Simulation summary

- tetragonal TaAl3 [I4/mmm], D0₂₂, strain along the (001) normal only, in-plane cell frozen: r²SCAN (remark: past the first instability in r2SCAN) in-plane normal stress (along [100], at the highest stress, positive in tension) 5.19 GPa, in-plane normal stress (perpendicular to [100] in the plane, at the highest stress, positive in tension) 5.19 GPa, shortest Ta-Al distance (among the unstrained crystal's neighbours, at the highest stress) 2.71 Å, longest Ta-Al distance (among the unstrained crystal's neighbours, at the highest stress) 3.26 Å, shortest Al-Al distance (among the unstrained crystal's neighbours, at the highest stress) 2.71 Å, longest Al-Al distance (among the unstrained crystal's neighbours, at the highest stress) 3.26 Å
- cubic PtAl2 [Fm-3m], fluorite-type, strain applied normal to the (100) planes, in-plane lattice constrained: r²SCAN (remark: past the first instability in r2SCAN) in-plane normal stress (along [010], at the highest stress, positive in tension) 14.7 GPa, in-plane normal stress (perpendicular to [010] in the plane, at the highest stress, positive in tension) 14.7 GPa, shortest Al-Al distance (among the unstrained crystal's neighbours, at the highest stress) 2.95 Å, longest Al-Al distance (among the unstrained crystal's neighbours, at the highest stress) 4.37 Å, shortest Pt-Al distance (among the unstrained crystal's neighbours, at the highest stress) 3.02 Å, longest Pt-Al distance (among the unstrained crystal's neighbours, at the highest stress) 3.02 Å
- CoAl [Pm-3m], in uniaxial strain normal to (110), lateral lattice held: r²SCAN (remark: run without spin, though a magnetic state lies lower at the highest stress; past the first instability in r2SCAN) in-plane normal stress (along [001], at the highest stress, positive in tension) 11.5 GPa, in-plane normal stress (perpendicular to [001] in the plane, at the highest stress, positive in tension) 9.12 GPa, shortest Co-Al distance (among the unstrained crystal's neighbours, at the highest stress) 2.44 Å, longest Co-Al distance (among the unstrained crystal's neighbours, at the highest stress) 2.85 Å, shortest Co-Co distance (among the unstrained crystal's neighbours, at the highest stress) 2.82 Å, longest Co-Co distance (among the unstrained crystal's neighbours, at the highest stress) 3.18 Å